Computed values

Calculations on the Pt_Zn defect in kesterite-type copper zinc germanium sulfide (on 1 of 5 sublattice sites) with LDA (remark: doubtful: it includes the strain energy of another functional's geometry) yield a ΔE_sub of 2.32 eV.
Calculations on the (010) surface of Pd5Au (C2/m) (film thickness 16.6 Å) with HSE12s (remark: doubtful: it includes the strain energy of another functional's geometry) yield a γ_surf of 1.46 J/m2.
With LDA, we obtain for Hf2ZnIn (P4/mmm) a frequency of the lowest Γ-point optical mode (negative values denote imaginary frequencies) of 82.02 cm⁻¹.
Calculations on the Ge_Al defect (site 1 of 3) in Ca2MgAg3Al4 (C222) (on 1 of 12 sublattice sites) with PBEsol yield a lattice parameter along the a axis of 5.877 Å, a b-axis length of 5.874 Å, a lattice parameter c of 11.98 Å, an average distance from the dopant site to its 8 nearest neighbors of 2.800 Å and a relative change in volume per atom of -0.114 %.
Calculations on Sc8SnBi3 (I4mm) with MACE-MPA-0 (machine-learned potential) yield a shear sound speed (polycrystalline) of 2.187 km/s and an elastic-constant Debye temperature T_D of 249.6 K.
With HSE06, we obtain for Mo substituting for Nb (next to 8 Nb) in Nb3Ru (P4/mmm) (1 in 24) a density of states within about 0.4 eV of the Fermi energy of 0.442 states/eV per atom.
With SevenNet-l3i5+D3(BJ) (machine-learned potential), we obtain for Cs2MoOF5 (I4mm) (remark: without LO-TO splitting) a highest phonon wavenumber at q = 0 (without LO–TO splitting) of 939 cm⁻¹.
Calculations on a neutral N vacancy in Ba3SnN (Pm-3m) (40-atom cell) with HLE17 (remark: doubtful) yield a density of states within about 0.4 eV of the Fermi energy of 0.971 states/eV per atom.